HSE06 predicts that the (001) surface of tetragonal SrZrO3 (I4/mcm) (ending in SrO over ZrO2, from the bulk band edges) has an ionization potential (IP) of 5.05 eV.
r2SCAN+U+rVV10 gives the (010) surface of Mn(SO4)2 (C2/m) (ending in 2 O over MnS2O4, from the bulk band edges) a conduction band minimum below the vacuum level of 6.89 eV.
PBE0 gives the La(Al)-Cuᵢ associate in corundum (Al₂O₃) (remark: La_Al–Cu_i(+4) may not be converged) a (4+/3+) transition level above the valence band of 0.39 eV.
r2SCAN predicts that a (001) slab of LiGe (I4₁/amd) (Li-terminated, with Ge beneath) has a surface relaxation Δz of the outer Li atoms (relative to the slab center, outward positive) of 0.09 Å.